Computed values

Task: estimate the r2SCAN+rVV10 result for P42/nmc tetragonal HfO2, Gd on 12.5% of cation sites, compensating O vacancies on 3.12% of O sites (in-plane cell vectors of the polar phase's (111) plane scaled by 0% biaxial strain, own orientation of lowest energy, one special quasi-random Hf28Gd4O62 cell) (remark: this method missed its lab check; the tetragonal cell is distorted, and is tetragonal only on average).
Answer: mean static relative permittivity at constant strain 35.0, out-of-plane static permittivity at fixed strain, fourfold axis about 55° from the film normal 30.3, minimum principal static dielectric constant (clamped, constant strain) 27.8, middle eigenvalue of the static dielectric tensor at fixed strain 34.5 and largest eigenvalue of the static dielectric tensor at fixed strain 42.6

Task: estimate the r2SCAN+rVV10 result for Hf0.5Zr0.5O2 (polar orthorhombic, No. 29) doped with Ge and Ce on 6.25% and 6.25% of the cation sites respectively (unstressed, disorder represented by a single Hf14Zr14Ge2Ce2O64 quasirandom cell).
Answer: mean static relative permittivity at constant strain 25.9, static dielectric constant along the long a axis at fixed strain 20.7, static dielectric constant along b at fixed strain 27.7 and static dielectric constant along the polar c axis at fixed strain 29.1

Task: estimate the r2SCAN result for tetragonal (P42/nmc) HfO2 with Sc on 12.5% of the cation sites and compensating vacancies on 3.12% of the O sites (clamped to the polar phase's (001) plane at 0% biaxial strain, in its own lowest orientation, one quasi-random Hf28Sc4O62 cell) (remark: the same calculation in r2SCAN+rVV10 missed its lab check; the tetragonal cell is distorted, and is tetragonal only on average).
Answer: mean static relative permittivity at constant strain 31.9, static ε^S33 in the film frame, with the fourfold axis in the film plane 33.3, minimum principal static dielectric constant (clamped, constant strain) 19.6, middle eigenvalue of the static dielectric tensor at fixed strain 33.4 and largest eigenvalue of the static dielectric tensor at fixed strain 42.7

Q: What does r2SCAN+rVV10 give for tetragonal ZrO2 (P42/nmc) with anion-sublattice substitution of 3.12% N and 3.12% Cl (Zr32O60N2Cl2 supercell, cell shape and volume relaxed to zero stress) (remark: this method missed its lab check; the tetragonal cell is distorted, and is tetragonal only on average; linear only in small fields; functionals disagree widely)?
A: The mean static relative permittivity at constant strain is 98.0, the minimum principal static dielectric constant (clamped, constant strain) is 20.6, the middle eigenvalue of the static dielectric tensor at fixed strain is 52.1 and the largest eigenvalue of the static dielectric tensor at fixed strain is 221.3.

Task: estimate the PBEsol result for the 8-formula-unit BaTiO3 perovskite supercell with 1 Mg substituted for Ti and 2 La for Ba (single-domain Cm phase, lowest-energy configuration sampled, clamped at its stress-free lattice, 0 K, pseudocubic axes ordered a ≤ b ≤ c) (remark: the same calculation in r2SCAN+rVV10 missed its lab check; a very soft mode makes the permittivity uncertain along one axis; functionals disagree on whether it's polar; the cell is polar, so this may be a frozen ferroelectric's response).
Answer: directionally averaged static relative permittivity εr 211, static dielectric constant ε0 in the a direction 520, static dielectric constant along b 55.8 and static k value in the c direction 55.8

Task: estimate the LDA result for monoclinic (P21/c) Hf0.5Zr0.5O2 with Ca on 3.12% of the cation sites and Ta on 6.25% of the cation sites (stress-free, one quasi-random Zr15Hf14Ta2CaO64 cell).
Answer: mean static relative permittivity at constant strain 18.9, minimum principal static dielectric constant (clamped, constant strain) 15.2, middle eigenvalue of the static dielectric tensor at fixed strain 19.7 and largest eigenvalue of the static dielectric tensor at fixed strain 21.7

Q: What does PBEsol give for Hf0.25Zr0.75O2 (polar orthorhombic Pca2₁) doped with Al on 12.5% of the cation sublattice and charge-balanced by vacancies on 3.12% of O sites (unstressed, disorder represented by a single Zr21Hf7Al4O62 quasirandom cell) (remark: a more distorted form of the stress-free polar phase is lower)?
A: The mean static relative permittivity at constant strain is 30.0, the static dielectric constant along the long a axis at fixed strain is 22.1, the static dielectric constant along b at fixed strain is 28.5 and the static dielectric constant along the polar c axis at fixed strain is 39.5.

Task: estimate the LDA result for perovskite BaZrO3 with 4 Hf for Zr in 8 formula units (one quasi-random cell, stress-free, space group P2/m, pseudocubic axes a ≤ b ≤ c, single domain at 0 K and fixed strain) (remark: the same calculation in r2SCAN+rVV10 missed its lab check; its symmetry isn't settled).
Answer: directionally averaged static relative permittivity εr 43.8, static dielectric constant ε0 in the a direction 44.3, static dielectric constant along b 44.4 and static k value in the c direction 42.6